Computed values

DD-r²SCAN predicts that the aluminum–hydrogen complex (Al_Si–H_i) in 4H-SiC (at a cubic (k) Si lattice site, total spin moment 1 μB in the -1 charge state and 0 μB in the -2 charge state) (remark: one charge is never the lowest (negative U); the pair isn't bound at some charges; such values missed their lab check) has a vertical emission energy for radiative capture of an electron by the defect in charge state -1 of 0.91 eV, a vertical excitation energy from the defect level to the CBM, initial charge state -2 of 2.43 eV, a vertical photoluminescence energy for hole capture at charge -2 of 1.07 eV and an optical ionization energy (vertical) for hole detrapping from charge -1 of 2.59 eV.

RPBE predicts that diffusion of the pair of substitutional Mg and a vacancy on Ti sites along the (011) twin boundary in C54 TiSi2 (axes ordered a < b < c) (remark: not checked against measurements) has a defect segregation energy, E_seg, from the TiSi2 bulk to the boundary (negative for attraction) of -1.10 eV.

r²SCAN + harmonic transition-state theory gives bromine interstitial migration in WC (P-6m2) (Br on the C site with that C atom displaced, fastest direction, in the (001) plane, 1 bar Br2, dilute limit, no compound formation) (remark: not checked against measurements; the small cell strains the interstitial, raising its energy; the small cell strains the saddle, raising its energy; one saddle of the network is mostly a move of host atoms, with an assumed prefactor; a lower path may have been missed) a common logarithm of the permeability coefficient in atoms per metre per second at 100 °C of -216.6, a common logarithm of the permeability coefficient in atoms per metre per second at 400 °C of -112.4 and a common logarithm of the permeability coefficient in atoms per metre per second at 800 °C of -64.0.

r²SCAN-D4/SMD//B3LYP-D4 with no outer waters gives the aqueous conversion of [Zn(C4H13N3)(H2O)3]²⁺ (octahedral, singlet, ligand bound by 3 amine N) to [Zn(C4H13N3)(H2O)2]²⁺ (trigonal bipyramidal, singlet, ligand bound by 3 amine N) (balanced by liquid water; ligand, in any protonation state: diethylenetriamine) (remark: not checked against measurements) a standard free energy change ΔG° at 25 °C of -9.1 kJ mol⁻¹.

harmonic transition-state theory on r²SCAN+rVV10//rev-vdW-DF2 gives the reaction Rh(CH2CHCHCH2)(Cp)* + O* → Rh(Cp)* + CH2CHCH(CH2)O* on Rh(100) (remark: the same calculation in rev-vdW-DF2 missed its lab check on barriers; an adsorbate's ring lies on the surface, and has nearly left its metal; the saddle is only one stage's, and another may be higher; a lower path, on which other bonds change too, may exist; DFT didn't follow the whole path) a log10 of the forward rate constant in site⁻¹ s⁻¹ at 200 °C and unit coverages of -17.7, a log10 of the forward rate constant in site⁻¹ s⁻¹ at 300 °C and unit coverages of -12.7 and a log10 of the forward rate constant in site⁻¹ s⁻¹ at 400 °C and unit coverages of -9.1.

r2SCAN predicts that a free-standing (01-12) nanofilm (thickness 1.06 nm) of Al3Pt2 (P-3m1) (15-layer slab) (remark: this method missed its lab check on elements' work functions) has a Φ of 4.71 eV.

r2SCAN predicts that wz-ZnO with Y and compensating vacancies on 4.17% and 2.08% of the cation lattice sites, respectively (fully relaxed Zn45Y2O48 supercell, one special quasi-random structure) (remark: the same calculation in r2SCAN+rVV10 missed its lab check) has a high-frequency dielectric constant perpendicular to the c axis of 4.24 and an ion-clamped dielectric constant parallel to c of 4.30.

PBEsol ΔSCF on HSE06 geometries gives an O atom (bonded to 2 Ga at 1.91 to 2.02 Å and 2 In at 2.17 to 2.48 Å; 4.4 Å from the defect's centre; 4.4 Å into the amorphous InGaZnO4 from the interface) at an O vacancy (charge +2; 0.9 Å into the amorphous InGaZnO4 from the interface) in a stack of amorphous HfO2 on amorphous InGaZnO4 (remark: atoms' shifts narrowly missed their lab check; one small model of the interface; includes a wider rearrangement of the stack) an O 1s BE shift vs. the same atom without the defect of 1.00 eV, an initial-state O 1s binding energy shift relative to the same atom in the defect-free structure of 1.01 eV and a contribution of final-state screening to the oxygen 1s XPS shift compared with the same atom without the defect of -0.01 eV.